First-principles data

bond scission of adsorbed CHCHO that gives C2H2* and O* on rhodium (211) by harmonic transition-state theory on RPBE//rev-vdW-DF2 => log10 of the forward rate constant in s⁻¹ at 200 °C 1.7, log10 of the forward rate constant in s⁻¹ at 300 °C 3.6, log10 of the forward rate constant in s⁻¹ at 400 °C 4.9, log10 of the reverse rate constant in s⁻¹ at 300 °C, per site at unit coverages 1.2